Calculated properties

| Crystal | Case | Functional | Remark | Result |
|---|---|---|---|---|
| Si27C18O45H54 model of porous organosilicate glass (SiCOH) with two methyls for every three silicon atoms | reaction Si-CH3 + HBr → Si-Br + CH4 of one molecule with one Si-CH3 bond, one 1.84 Å bond selected for a low-lying TS, attacked Si [3 O, 1 C], leaving C [3 H, 1 Si], angles 111°, 111°, 112° to the bond, bare, before the molecule | r²SCAN+rVV10 | the glass is a bond-switching model | partial charge of the attacked silicon from Bader analysis 3.16 e; atoms-in-molecules (AIM) net charge of the leaving carbon -0.78 e |
| low-k organosilicate glass (SiCOH) with a 1:1 CH3:Si ratio (Si22C22O33H66 supercell) | reaction Si-O + H2S → Si-SH + H-O of one molecule with one Si-O bond, product state for one representative 1.62 Å bond, attacked Si coordinated to 3 O and 1 C, leaving O coordinated to 2 Si at 148° to that bond | r²SCAN+rVV10 | the glass is a bond-switching model | partial charge of the attacked silicon from Bader analysis 3.02 e; atoms-in-molecules (AIM) net charge of the leaving oxygen -1.49 e; Bader charge of the sulfur from the molecule -0.70 e; Bader charge on the transferred H atom 0.67 e |
| SiO2 glass with six Si atoms per OH group (represented by Si36O75H6) | reaction Si-OH + CH3OH → Si-OCH3 + H2O of one molecule with one Si-OH bond, at one 1.61 Å bond picked as typical, with the attacked Si bonded to 4 O, and the leaving O to 1 H and 1 Si at an angle of 122° to the bond, at the transition state | r²SCAN+rVV10 | the glass is a bond-switching model; the highest of 2 saddles | partial charge of the attacked silicon from Bader analysis 3.24 e; atoms-in-molecules (AIM) net charge of the leaving oxygen -1.26 e; Bader charge of the oxygen from the molecule -1.38 e; Bader charge on the transferred H atom 0.63 e |
| silicon-rich hydrogenated amorphous silicon nitride (SiN:H) with 13% H (modelled as Si52N56H16) | reaction Si-H + H2 → Si-H + H2 of one molecule with one Si-H bond, at one 1.49 Å bond picked as typical, with the attacked Si bonded to 1 H, 1 N and 2 Si, and the leaving H to 1 Si, in the product | r²SCAN+rVV10 | the glass is a bond-switching model | partial charge of the attacked silicon from Bader analysis 1.42 e; Bader effective charge of the attacking H atom from the molecule -0.66 e |
| hydrogenated amorphous silicon, with 10% H (modelled as H12Si108) | reaction Si-Si + HBr → Si-Br + H-Si of one molecule with one Si-Si bond, at one 2.33 Å bond picked for a low transition state, with the attacked Si bonded to 4 Si, and the leaving Si to 4 Si at angles of 89°, 111° and 134° to the bond, before the molecule comes | r²SCAN+rVV10 | a learned potential made the glass | partial charge of the attacked silicon from Bader analysis 0.02 e; atoms-in-molecules (AIM) net charge of the leaving silicon 0.10 e |
| hydrogenated amorphous silicon carbon nitride (SiCN:H) with 21 at.% H (model composition Si46N32C26H28) | reaction Si-C + H2 → Si-H + H-C of one molecule with one Si-C bond, after the molecule has cleaved one typical 1.91 Å bond between the attacked Si center with 2 N and 2 C ligands and a leaving C connected to 1 H and 3 Si at 97, 112 and 127 degrees to that bond | r²SCAN+rVV10 | the glass is a bond-switching model | partial charge of the attacked silicon from Bader analysis 2.87 e; atoms-in-molecules (AIM) net charge of the leaving carbon -1.36 e; Bader effective charge of the attacking H atom from the molecule -0.66 e; Bader charge on the transferred H atom -0.05 e |
| non-crystalline SiOCN with 11 atom % H (represented by Si40O40N18C10H14) | reaction Si-O + HBr → Si-Br + H-O of one molecule with one Si-O bond, reactant state with the molecule at the site, one scissile bond of 1.63 Å picked for a low-energy TS, attacked Si centre bearing 4 O, departing O bearing 2 Si at 156° to the scissile bond | r²SCAN+rVV10 | the glass is a bond-switching model | partial charge of the attacked silicon from Bader analysis 3.26 e; atoms-in-molecules (AIM) net charge of the leaving oxygen -1.64 e; Bader charge of the bromine from the molecule -0.17 e; Bader charge on the transferred H atom 0.18 e |
| borophosphosilicate glass (BPSG) with 3 B and 2 P atoms per 14 Si atoms (Si28B6P4O75 cell) | reaction Si-O + HCl → Si-Cl + H-O of one molecule with one Si-O bond, in the activated complex for reaction at Si in 4-fold O coordination, cleaving a typical 1.61 Å bond to O that links 2 Si at an angle of 150° | r²SCAN+rVV10 | the glass is a bond-switching model | partial charge of the attacked silicon from Bader analysis 3.23 e; atoms-in-molecules (AIM) net charge of the leaving oxygen -1.53 e; Bader charge of the chlorine from the molecule -0.71 e; Bader charge on the transferred H atom 0.66 e |
| Y2Si2O7 (amorphous) | reaction Si-O + NH3 → Si-NH2 + H-O of one molecule with one Si-O bond, at one typical 1.67 Å bond of the attacked SiO4 unit, leaving O shared by 2 Si with a bond angle of 123°, product-state values | r²SCAN+rVV10 | a learned potential made the glass; other bonds change too | partial charge of the attacked silicon from Bader analysis 3.19 e; atoms-in-molecules (AIM) net charge of the leaving oxygen -1.46 e; Bader charge of the nitrogen from the molecule -1.70 e; Bader charge on the transferred H atom 0.63 e |
| non-crystalline SiO2 of normal mass density from a bond-switching simulation | reaction Si-O + HBr → Si-Br + H-O of one molecule with one Si-O bond, reactant state with the molecule at the site, one scissile bond of 1.64 Å picked for a low-energy TS, attacked Si centre bearing 4 O, departing O bearing 2 Si at 113° to the scissile bond | r²SCAN+rVV10 | the glass is a bond-switching model | partial charge of the attacked silicon from Bader analysis 3.25 e; atoms-in-molecules (AIM) net charge of the leaving oxygen -1.64 e; Bader charge of the bromine from the molecule -0.16 e; Bader charge on the transferred H atom 0.17 e |
| amorphous Si-O-C network in which 9% of the atoms are C and none are H (model stoichiometry Si42C10O64) | reaction Si-C + CH3OH → Si-OCH3 + H-C of one molecule with one Si-C bond, at one 2.05 Å bond picked for a low transition state, with the attacked Si bonded to 2 O and 2 C, and the leaving C to 4 Si at angles of 100°, 101° and 113° to the bond, with the molecule beside it, before it reacts | r²SCAN+rVV10 | the glass is a bond-switching model | partial charge of the attacked silicon from Bader analysis 2.95 e; atoms-in-molecules (AIM) net charge of the leaving carbon -2.66 e; Bader charge of the oxygen from the molecule -1.15 e; Bader charge on the transferred H atom 0.60 e |
| Al2SiO5 (amorphous) | reaction Si-O + H2 → Si-H + H-O of one molecule with one Si-O bond, at one 1.61 Å bond picked for a low product, with the attacked Si bonded to 4 O, and the leaving O to 1 Si and 1 Al at an angle of 113° to the bond, in the product | r²SCAN+rVV10 | a learned potential made the glass; other bonds change too | partial charge of the attacked silicon from Bader analysis 3.09 e; atoms-in-molecules (AIM) net charge of the leaving oxygen -1.44 e; Bader effective charge of the attacking H atom from the molecule -0.64 e; Bader charge on the transferred H atom 0.62 e |
| organosilicate glass (SiCOH) with 25% of the bridging O atoms replaced by CH2 (Si32C16O48H32 supercell) | reaction Si-C + H2S → Si-SH + H-C of one molecule with one Si-C bond, molecule alongside but not yet reacted, at one 1.87 Å bond between the attacked Si (bonded to 2 O, 2 C) and the leaving C (bonded to 2 H, 2 Si, at 109°, 110° and 111° to the bond), selected for its low transition state | r²SCAN+rVV10 | the glass is a bond-switching model | partial charge of the attacked silicon from Bader analysis 3.03 e; atoms-in-molecules (AIM) net charge of the leaving carbon -1.45 e; Bader charge of the sulfur from the molecule 0.03 e; Bader charge on the transferred H atom -0.01 e |
| amorphous Hf2Si2O5N2 | reaction Si-O + NH3 → Si-NH2 + H-O of one molecule with one Si-O bond, at one 1.6 Å bond picked as typical, with the attacked Si bonded to 2 O and 2 N, and the leaving O to 1 Si and 2 Hf at angles of 94° and 154° to the bond, in the product | r²SCAN+rVV10 | a learned potential made the glass; other bonds change too | partial charge of the attacked silicon from Bader analysis 3.14 e; atoms-in-molecules (AIM) net charge of the leaving oxygen -1.35 e; Bader charge of the nitrogen from the molecule -1.64 e; Bader charge on the transferred H atom 0.65 e |
| amorphous SiOₓ with x = 1.75 (modelled as Si40O70) | reaction Si-O + H2 → Si-H + H-O of one molecule with one Si-O bond, at one 1.61 Å bond picked as typical, with the attacked Si bonded to 4 O, and the leaving O to 2 Si at an angle of 123° to the bond, before the molecule comes | r²SCAN+rVV10 | the glass is a bond-switching model | partial charge of the attacked silicon from Bader analysis 3.27 e; atoms-in-molecules (AIM) net charge of the leaving oxygen -1.62 e |
| amorphous hydrogenated silicon carbide (a-SiC:H) containing 42 at.% hydrogen (Si40C44H60 model) | reaction Si-C + HCl → Si-Cl + H-C of one molecule with one Si-C bond, at one 1.89 Å bond picked for a low product, with the attacked Si bonded to 4 C, and the leaving C to 1 H and 3 Si at angles of 84°, 113° and 116° to the bond, before the molecule comes | r²SCAN+rVV10 | the glass is a bond-switching model | partial charge of the attacked silicon from Bader analysis 2.78 e; atoms-in-molecules (AIM) net charge of the leaving carbon -2.03 e |
| a-SiO_x with x = 1.5 (simulation cell: Si44O66) | reaction Si-O + H2 → Si-H + H-O of one molecule with one Si-O bond, at one 1.66 Å bond picked for a low transition state, with the attacked Si bonded to 3 O and 1 Si, and the leaving O to 2 Si at an angle of 121° to the bond, at the transition state | r²SCAN+rVV10 | the glass is a bond-switching model | partial charge of the attacked silicon from Bader analysis 2.51 e; atoms-in-molecules (AIM) net charge of the leaving oxygen -1.54 e; Bader effective charge of the attacking H atom from the molecule -0.57 e; Bader charge on the transferred H atom 0.55 e |
| amorphous HfSiO4 | reaction Si-O + HCl → Si-Cl + H-O of one molecule with one Si-O bond, at one 1.65 Å bond picked as typical, with the attacked Si bonded to 4 O, and the leaving O to 1 Si and 2 Hf at angles of 95° and 127° to the bond, in the product | r²SCAN+rVV10 | a learned potential made the glass; other bonds change too; the molecule splits at another bond first | partial charge of the attacked silicon from Bader analysis 3.17 e; atoms-in-molecules (AIM) net charge of the leaving oxygen -1.32 e; Bader charge of the chlorine from the molecule -0.74 e; Bader charge on the transferred H atom 0.63 e |
| Si4O5N2 (amorphous) | reaction Si-O + HBr → Si-Br + H-O of one molecule with one Si-O bond, transition state for one representative 1.64 Å bond, attacked Si coordinated to 3 O and 1 N, leaving O coordinated to 2 Si at 117° to that bond | r²SCAN+rVV10 | a learned potential made the glass | partial charge of the attacked silicon from Bader analysis 3.18 e; atoms-in-molecules (AIM) net charge of the leaving oxygen -1.57 e; Bader charge of the bromine from the molecule -0.58 e; Bader charge on the transferred H atom 0.59 e |
| Zn2SiO4 (amorphous) | reaction Si-O + NH3 → Si-NH2 + H-O of one molecule with one Si-O bond, single Si–O bond (1.6 Å) selected for a low-lying transition state, with the Si under attack coordinated by 4 O and the leaving O coordinated by 1 Si + 1 Zn, angle to the bond 109°, product state | r²SCAN+rVV10 | a learned potential made the glass; other bonds change too | partial charge of the attacked silicon from Bader analysis 3.20 e; atoms-in-molecules (AIM) net charge of the leaving oxygen -1.25 e; Bader charge of the nitrogen from the molecule -1.65 e; Bader charge on the transferred H atom 0.60 e |
| amorphous carbon-doped silicon oxide (SiCOH) with a methyl/Si molar ratio of one third (represented by Si30C10O55H30) | reaction Si-CH3 + HBr → Si-Br + CH4 of one molecule with one Si-CH3 bond, in the product state for a single 1.84 Å bond selected for its low transition-state energy, attacked Si coordinated by 3 O and 1 C, leaving C by 3 H and 1 Si at 111°, 111° and 111° to that bond | r²SCAN+rVV10 | the glass is a bond-switching model | partial charge of the attacked silicon from Bader analysis 3.16 e; Bader charge of the bromine from the molecule -0.71 e |